CaScHf2N4(110) slab (space group Imma, no. 74), film thickness 4.6 Å by r2SCAN => work function 2.54 eV
MgPtSn(10-10) slab (space group P-62m, no. 189), film thickness 10.7 Å by HSE06 => work function 4.48 eV
SrMgAg(100) slab (space group P4/nmm, no. 129), film thickness 11.3 Å by TM => calculated band gap 0.00 eV
Zr3US4Se4 (space group Pm, no. 6) by PBEsol => density 6.946 g/cm³, mean distance to the nearest neighbour 2.709 Å, lattice constant a 7.106 Å, lattice constant b 3.858 Å, lattice constant c 8.335 Å, β of the conventional cell 90.32 °
Ag5Cu3 (space group P4/mmm) by r2SCAN => lattice constant a 2.870 Å, lattice constant c 14.68 Å
Sc2Se(10-10) slab (space group P6_3/mmc, no. 194), film thickness 9.2 Å by SOGGA (remark: doubtful: it includes the strain energy of another functional's geometry) => surface energy 1.27 J/m²
AuIn3SnSb (space group Pmm2, no. 25), Ge substitutional on Sn, sublattice concentration 1/4 by r2SCAN+D3(BJ)-ATM+SOC => substitution energy 0.19 eV
NaLa2FeO6 (space group R-3, no. 148), Mn substitutional on Fe, sublattice concentration 1/4 by PBEsol+SOC => net spin moment of the cell 10.96 μB, largest spin moment on one atom 2.321 μB, largest orbital moment on one atom, in size 0.051 μB
Y2C3N6 (space group P-1), Pd substituting for Y, 1 in 6 by PBEsol+DMFT => largest lasting moment of a d shell in the paramagnet 0.304 μB, largest instantaneous moment of a d shell 1.065 μB
Ba2SrS3(100) slab (space group Immm, no. 71), film thickness 11.0 Å by HSE06 => surface energy 0.76 J/m²
Fe4Co5 (space group I4/mmm), (110) surface, 11.9 Å film by r2SCAN+rVV10 => net magnetic moment 2.29 μB per atom
BeAg2SnTe4(100) slab (space group I-42m, no. 121), film thickness 15.1 Å by HSE06 (remark: doubtful: it includes the strain energy of another functional's geometry) => surface energy 0.42 J/m²
ilmenite-type ZnSiO3, Ge substitutional on Si, sublattice concentration 1/8 by HSE06 => lattice constant a 4.772 Å, lattice constant c 13.83 Å, mean distance from the doped site to its 6 nearest neighbours 1.880 Å, change in volume per atom 1.308 %
HfTiCr4 (space group F-43m, no. 216), neutral Hf-on-Ti antisite, 24 atoms per supercell, pure elements as reference by WC (remark: doubtful: it includes the strain energy of another functional's geometry) => formation energy -0.01 eV
Ag2CuTiS4 (space group I-42m, no. 121), neutral missing Ag atom, 40 atoms per supercell, pure elements as reference by WC (remark: doubtful: it includes the strain energy of another functional's geometry) => formation energy 1.28 eV
Ba3Mg2Cu2Sb4 (space group P-3m1, no. 164), La substitutional on Ba (12-fold site), sublattice concentration 1/12 by optB86b-vdW+U (remark: doubtful) => net spin moment of the cell 0.330 μB, largest spin moment on one atom 0.044 μB